Calculated properties

| compound | space group | case | method | remark | result |
|---|---|---|---|---|---|
| diffusion of the interstitial O along the (112)[1-10] symmetric tilt grain boundary in θ-CuAl2 | - | - | r2SCAN | not checked against measurements; a path might leave an antisite behind | energy barrier to migration along [1-10] 1.96 eV; energy barrier to migration along [11-1] 1.96 eV; lowest-direction migration energy relative to bulk 0.60 eV; migration barrier in the easiest direction minus the bulk's, plus the segregation energy 0.40 eV |
| nickel monoaluminide | Pm-3m | vacancy-mediated potassium diffusion, replacing nickel, with a nickel-site vacancy as its partner | PBEsol on r2SCAN geometries | not checked against measurements; an upper bound; activation energies built on it missed their lab check | migration barrier in all three dimensions 2.73 eV; highest transition-state energy among the impurity hops, referenced to the ground-state impurity–vacancy complex 0.29 eV |
| α-Al2O3 | R-3c | S migration by the vacancy mechanism, path: the lowest for long-range travel within one plane, on O's site, paired with a vacancy of O, charge 0 | DD-r2SCAN | not checked against measurements | migration energy 5.19 eV |
| titanium monosilicide | Pnma | manganese hopping between interstitial positions, b < c < a | r2SCAN | not checked against measurements | activation energy for migration in the [010] direction 1.35 eV; migration barrier in all three dimensions 1.92 eV; solution energy at the highest saddle point, relative to bulk Mn 4.55 eV |
| diffusion of the pair of substitutional Cl and a vacancy on Si sites in bulk tetragonal MoSi2 | - | - | r2SCAN | this method missed its lab check | Em 1.52 eV |
| ditantalum carbide | P-3m1 | vacancy-mediated beryllium diffusion, replacing tantalum, with a tantalum-site vacancy as its partner | r2SCAN | not checked against measurements; activation energies built on it missed their lab check | activation energy for migration within the (001) plane 3.39 eV; upper bound on the migration barrier for three-dimensional diffusion 5.26 eV; highest transition-state energy among the impurity hops, referenced to the ground-state impurity–vacancy complex 1.34 eV |
| Ti | P63/mmc | Bi migration by the vacancy mechanism, on Ti's site, paired with a vacancy of Ti | optB86b-vdW on r2SCAN geometries | not checked against measurements | activation energy for migration within the (001) plane 0.60 eV; upper bound on the migration barrier for three-dimensional diffusion 0.70 eV; highest transition-state energy among the impurity hops, referenced to the ground-state impurity–vacancy complex 0.35 eV; vacancy–solute binding energy, positive for attraction 0.38 eV |
| Ti2CN | I4_1/amd | vacancy-mediated iridium diffusion, alloy with ordered site occupancy, diffusing atom at a Ti lattice site, forming a pair with a missing Ti atom | PBEsol on r2SCAN geometries | not checked against measurements; activation energies built on it missed their lab check | migration barrier in all three dimensions 4.28 eV; highest transition-state energy among the impurity hops, referenced to the ground-state impurity–vacancy complex 2.96 eV |
| diffusion of the pair of substitutional Sb and a vacancy on Si sites in bulk tetragonal WSi2 | - | - | PBEsol | the same calculation in r2SCAN missed its lab check | Em 1.06 eV |
| Ta2AlC | P6_3/mmc | vacancy-mediated silicon diffusion, replacing aluminum, with an aluminum-site vacancy as its partner | PBEsol on r2SCAN geometries | not checked against measurements; activation energies built on it missed their lab check | activation energy for migration within the (001) plane 0.74 eV; highest transition-state energy among the impurity hops, referenced to the ground-state impurity–vacancy complex 0.54 eV |
| diffusion of the interstitial H along the coincidence interface of tetragonal MoSi2(110) with N-terminated TiN(111) | - | commensurate 4:9 interface supercell, rotated 0.1°, TiN strained 0.9%/0.6% | RPBE | the same calculation in r2SCAN missed its lab check; an idealized interface | energy barrier to migration along [-111] 0.92 eV; migration activation energy in-plane, at right angles to [-111] 0.92 eV; lowest-direction migration energy relative to bulk 0.56 eV; migration barrier in the easiest direction minus the bulk's, plus the segregation energy -0.73 eV |
| NbC | Fm-3m | Ga migration by the vacancy mechanism, on Nb's site, paired with a vacancy of Nb | PBEsol on r2SCAN geometries | not checked against measurements; the ideal crystal is unstable in this method; activation energies built on it missed their lab check | migration barrier in all three dimensions 4.54 eV; highest transition-state energy among the impurity hops, referenced to the ground-state impurity–vacancy complex 0.89 eV |
| diffusion of the pair of substitutional S and a vacancy on Al sites along the Σ5 (310)[001] symmetric tilt grain boundary in CsCl-type RuAl | - | - | r2SCAN | not checked against measurements; a lower path may exist | energy barrier to migration along [001] 1.75 eV |
| diffusion of the O vacancy along the (011) twin boundary in monoclinic HfO2 | - | q = +2 | r2SCAN | this method missed its lab check; no finite-size charge correction; the two grains differ in potential | energy barrier to migration along [100] 1.77 eV; migration activation energy in-plane, at right angles to [100] 1.84 eV; lowest-direction migration energy relative to bulk 0.96 eV |
| titanium disilicide | Cmcm | vacancy-mediated magnesium diffusion, on the Si site, paired with a V_Si, axes a < c < b | PBEsol on r2SCAN geometries | not checked against measurements; activation energies built on it missed their lab check | activation energy for migration in the [100] direction 0.65 eV; upper estimate of the hopping barrier for two-dimensional migration within the (010) plane 0.69 eV; upper bound on the migration barrier for three-dimensional diffusion 2.04 eV; highest transition-state energy among the impurity hops, referenced to the ground-state impurity–vacancy complex 0.05 eV |
| molybdenum mononitride | Pnma | iron hopping between interstitial positions, b < c < a | PBEsol on r2SCAN geometries | not checked against measurements; the perfect host can distort, which makes this less sure | activation energy for migration in the [010] direction 4.17 eV; upper bound on the migration barrier for three-dimensional diffusion 4.71 eV; solution energy at the highest saddle point, relative to bulk Fe 7.26 eV |
| iridium(IV) oxide | P4_2/mnm | vacancy-mediated silicon diffusion, replacing iridium, with an iridium-site vacancy as its partner | PBEsol on r2SCAN geometries | not checked against measurements; activation energies built on it missed their lab check | migration barrier in all three dimensions 4.17 eV; highest transition-state energy among the impurity hops, referenced to the ground-state impurity–vacancy complex 2.75 eV |
| Ti2AlN | P63/mmc | Pt migration by the vacancy mechanism, on Al's site, paired with a vacancy of Al | r2SCAN | not checked against measurements; activation energies built on it missed their lab check | activation energy for migration within the (001) plane 0.89 eV; highest transition-state energy among the impurity hops, referenced to the ground-state impurity–vacancy complex 0.82 eV |
| MoP | P-6m2 | Mn migration by the vacancy mechanism, on P's site, paired with a vacancy of P | PBEsol on r2SCAN geometries | not checked against measurements; an upper bound; activation energies built on it missed their lab check | activation energy for migration within the (001) plane 1.80 eV; upper bound on the migration barrier for three-dimensional diffusion 3.74 eV; highest transition-state energy among the impurity hops, referenced to the ground-state impurity–vacancy complex 0.66 eV |
| elemental ruthenium | P6_3/mmc | vacancy-mediated calcium diffusion, replacing ruthenium, with a ruthenium-site vacancy as its partner | PBEsol on r2SCAN geometries | not checked against measurements | migration barrier in all three dimensions 2.40 eV; vacancy–solute binding energy, positive for attraction 0.88 eV |
| diffusion of the Al vacancy along the coincidence interface of IrAl(110) with O-terminated α-quartz SiO2(0001) | - | commensurate 10:6 interface supercell, rotated 0°, SiO2 strained 1.4%/-0.6% | RPBE | the same calculation in r2SCAN missed its lab check; an idealized interface | energy barrier to migration along [001] 2.42 eV; energy barrier to migration along [1-10] 1.93 eV; lowest-direction migration energy relative to bulk -0.29 eV; migration barrier in the easiest direction minus the bulk's, plus the segregation energy 1.14 eV |
| dinickel silicide | Pnma | gallium hopping between interstitial positions, lattice constants ordered as b < a < c | RPBE on r2SCAN geometries | not checked against measurements; a lower path may be missing | activation energy for migration in the [010] direction 1.08 eV; migration barrier in all three dimensions 1.27 eV; solution energy at the highest saddle point, relative to bulk Ga 4.44 eV; direct interstitial hopping barrier (no intermediate substitutional configuration) 0.50 eV |
| Ni2Al3 | P-3m1 | vacancy-mediated cobalt diffusion, replacing nickel, with a nickel-site vacancy as its partner | RPBE on r2SCAN geometries | not checked against measurements; activation energies built on it missed their lab check | activation energy for migration within the (001) plane 2.55 eV; upper bound on the migration barrier for three-dimensional diffusion 2.59 eV; highest transition-state energy among the impurity hops, referenced to the ground-state impurity–vacancy complex 2.55 eV |
| zirconium(IV) carbide | Fm-3m | vacancy-mediated cadmium diffusion, replacing zirconium, with a zirconium-site vacancy as its partner | RPBE on r2SCAN geometries | not checked against measurements; an upper bound; a lower path may be missing; activation energies built on it missed their lab check | migration barrier in all three dimensions 5.01 eV; highest transition-state energy among the impurity hops, referenced to the ground-state impurity–vacancy complex 3.55 eV |